Task: estimate the r2SCAN meta-GGA result for AgGeTeO₆ (C2).
Answer: volume 11.9 Å³/atom

Q: What does r²SCAN+rVV10 give for CsGaCl₄ (Pnma)?
A: The energy of formation is -1.85 eV/atom.

Q: What does r2SCAN meta-GGA give for Co₃NiAlSi₃ (Pm)?
A: The volume is 11.8 Å³/atom.

Task: estimate the r²SCAN+rVV10 result for AgGaP2S6 (P312).
Answer: net moment 0.00 μB/atom

Q: What does HSE06 hybrid DFT give for Na₈Si₇O₁₈ (R3̄m)?
A: The calculated band gap is 6.50 eV.

Q: What does DFT-LDA give for YPdPt₂ (P4/mmm)?
A: The volume is 16.3 Å³/atom.

Q: What does r²SCAN+rVV10 give for the (001) facet of Y₂Ge₂SCl (P4/nmm)?
A: The surface energy is 0.34 J/m2.

Task: estimate the r²SCAN+rVV10 result for Na2CS3 (C2/c).
Answer: energy of formation -0.59 eV/atom

Q: What does r2SCAN meta-GGA give for Re₄OsC₂ (P6₃/mmc)?
A: The density is 19.13 g/cm³, the energy above competing phases is 18 meV/atom, the cohesive energy is 7.71 eV/atom and the states at Fermi level is 0.28 per eV per atom.

Task: estimate the r2SCAN meta-GGA result for Sr₂MgRuSi₂ (P4/nmm).
Answer: density 4.14 g/cm³, energy above competing phases 22 meV/atom, cohesive energy 4.03 eV/atom and states at Fermi level 0.21 per eV per atom

Task: estimate the r²SCAN+rVV10 result for Ca₃PbSe₄ (I4/mmm).
Answer: density 5.00 g/cm³, energy above competing phases 14 meV/atom and cohesive energy 4.48 eV/atom

Task: estimate the r2SCAN meta-GGA result for V₄CdC₂ (P3̄m1).
Answer: shear modulus 91 GPa and Young's modulus 232 GPa

Task: estimate the r2SCAN meta-GGA result for SrLu2O4 (Cmcm).
Answer: shear modulus 74 GPa and Young's modulus 188 GPa

Q: What does RPBE give for the (100) facet of NbO (Pm3̄m)?
A: The adsorption energy of N by RPBE is -1.60 eV.

Task: estimate the r2SCAN meta-GGA result for the (001) surface of SrCa2SbI3 (P4/mmm).
Answer: surface energy 0.26 J/m2

Q: What does r2SCAN meta-GGA give for NdPaO4 (I41/amd)?
A: The energy of formation is -3.93 eV/atom.